Q: What does DFT-PBEsol give for Zr diffusion in bulk fcc Cu (remark: the same calculation in r2SCAN missed its lab check)?
A: The migration barrier of the Zr_Cu–V_Cu complex is 0.71 eV.

Task: estimate the r2SCAN on r2SCAN+rVV10 geometries result for a C atom (in C2H2; bonded to H and C, and to Si of the surface) of reacted C2H2 (turned into C2H2Cl (with Cl from the slab, on Si)) on chlorine-passivated Si(100)-2×1 surface with a single Cl on every dimer atom (coverage 0.85 per nm²) (remark: other products may be lower).
Answer: Bader charge on C in the ground state -0.66 e, final-state partial charge on C from Bader analysis, including the charge of the core hole -1.50 e and extra electrons in the adsorbate's Bader volumes with the core hole relative to the ground state (overestimate of charge transfer) 0.53

Task: estimate the r2SCAN + one-dimensional multiphonon theory with HSE06 coupling result for the H_i defect in aluminium arsenide (AlAs) (net spin 1 μB at charge 0 and 0 μB at charge -1) (remark: one charge is never the lowest (negative U); from an extrapolated curve; other routes probably dominate; such values missed their lab check badly, and real capture can be far faster).
Answer: hole-capture cross section of the -1 charge state at 300 K, direct multiphonon process 2.1e-18 cm²

Task: estimate the PBEsol on r2SCAN geometries result for vacancy-mediated antimony diffusion in Al3Ni2 (P-3m1, no. 164) (starting from Sb on Ni's site and a vacancy of Ni, whose lowest pair has Sb moved to Al's site) (remark: not checked against measurements; an upper bound; activation energies built on it missed their lab check).
Answer: Em in the (001) plane 2.67 eV, Em (3D), upper bound 2.85 eV and highest saddle-point energy for solute jumps, relative to the most stable solute–vacancy pair 2.20 eV

Task: estimate the DFT-PBEsol result for wurtzite ZnO with Li on 16.7% of the cation sites and Ga on 16.7% of the cation sites (stress-free, one quasi-random Zn32Li8Ga8O48 cell) (remark: not checked against measurements).
Answer: piezoelectrically stiffened longitudinal sound velocity along the c axis 6.02 km/s

Q: What does DFT-HSE06 give for Ti_Mg–V_O in magnesium monoxide (MgO) (in its lowest form at each charge) (remark: the supercell may bias an open shell's anisotropy; not checked against measurements)?
A: The P_min (q = +1, EF at VBM), lowest principal value of the elastic dipole tensor Pij (P > 0 for expansion) is 1.9 eV, the intermediate principal value of the elastic dipole tensor (positive = expansive) for charge state +1, Fermi level at the VBM is 4.2 eV and the maximum eigenvalue of the elastic dipole tensor Pij for q = +1 and EF = E_VBM (positive = expansive) is 4.3 eV.

Task: estimate the LAK on r2SCAN geometries result for an O atom (bonded to 2 In and 2 Zn; 3.13 Å from the defect) at an O vacancy (charge 0; the missing O was bonded to 3 In; nearest metals In at 2.0 Å, In at 2.3 Å, In at 2.6 Å, Zn at 3.2 Å and Zn at 3.3 Å) in a-In-Zn-O (cation ratio In:Zn = 1:1) (remark: such values missed their lab check; a learned potential made the glass; it may ionize in a larger cell).
Answer: ¹⁷O C_Q 2.45 MHz

Q: What does RPBE give for an isolated Mg adatom on clean β-Mo2N(001) (remark: the same calculation in r2SCAN+rVV10 missed its lab check on barriers)?
A: The Ea for hopping along the fast-diffusion direction is 0.319 eV.

Task: estimate the DFT-PBEsol result for carborundum (SiC) (F-43m, no. 216) (in shear on (110) along [001], other stresses relaxed).
Answer: τ_true at shear strain γ = 1.4% 3.42 GPa, τ_true at shear strain γ = 3.5% 8.52 GPa, τ_true at shear strain γ = 7% 17.0 GPa, τ_true at shear strain γ = 10.5% 25.3 GPa, τ_true at shear strain γ = 14% 33.4 GPa and τ_true at shear strain γ = 17.5% 40.9 GPa

Task: estimate the HSE06 on r2SCAN geometries result for an In atom (bonded to 4 O at 2.04 to 2.14 Å) in a-In-Ga-O (cation ratio In:Ga = 3:1) (defect-free, quenched sample 6) (remark: such values missed their lab check, which had only other elements; a learned potential made the glass).
Answer: ¹¹⁵In nuclear quadrupole coupling constant (C_Q) 365 MHz

Task: estimate the DFT-HSE06 result for the Re_Li defect in ferroelectric lithium metaniobate (R3c, no. 161) (with the pure elements as reservoirs) (remark: an unsure finite-size correction; a hybrid suits this metal reservoir poorly; not checked against measurements).
Answer: formation energy at the VBM for charge state +6 -13.50 eV

Q: What does DD-RSH-CAM give for the Ru_Sc defect in cubic scandium sesquioxide (Ia-3, no. 206) (on the 8a site with 6 O neighbours at a mean 2.12 Å)?
A: The dNN(Ru–O) at q = -3 is 2.16 Å, the off-centre displacement of the Ru atom at charge -3 is 0.76 Å, the dNN(Ru–O) at q = -4 is 2.03 Å, the off-centre displacement of the Ru atom at charge -4 is 1.18 Å, the dNN(Ru–O) at q = -5 is 2.07 Å and the off-centre displacement of the Ru atom at charge -5 is 1.22 Å.